First-principles data

1. Fe (Im-3m), sheared along [-1-11] on (123), cell otherwise free to relax: RPBE (remark: the same calculation in PBEsol missed its lab check; functionals differ widely for this metal) theoretical strength in shear τth (first local maximum of the Cauchy stress) 5.40 GPa
2. Ru (P63/mmc), in shear on (11-22) along [-1-123], other stresses relaxed: RPBE (remark: the same calculation in r2SCAN missed its lab check; in r2SCAN an instability sets in before the peak) theoretical strength in shear τth (first local maximum of the Cauchy stress) 22.1 GPa
3. BaTiO3 (P4mm), tetragonal perovskite cell, (011) plane sheared in [100], only that shear stress nonzero: RPBE (remark: the same calculation in r2SCAN missed its lab check; in r2SCAN the structure is unstable, or nearly so, even before it's strained; the structure may change to another form before the highest stress; earlier instabilities weren't tested; the crystal gives way abruptly) theoretical strength in shear τth (first local maximum of the Cauchy stress) 6.49 GPa
4. CdSe (P63mc), wurtzite structure, in shear on (0001) along [1-100], other stresses relaxed: r2SCAN (remark: this method missed its lab check) theoretical strength in shear τth (first local maximum of the Cauchy stress) 2.28 GPa, τ_ideal/G 0.177
5. InP (F-43m), ordered alloy with Si on 1 of 8 In sites, cell formula In7SiP8, SG F-43m, charge 0, shear plane (111), shear direction [11-2], other σij = 0: HSE06 on r²SCAN geometries (remark: not checked against measurements; earlier instabilities weren't tested) theoretical shear strength estimated at the r2SCAN peak-stress strain 3.91 GPa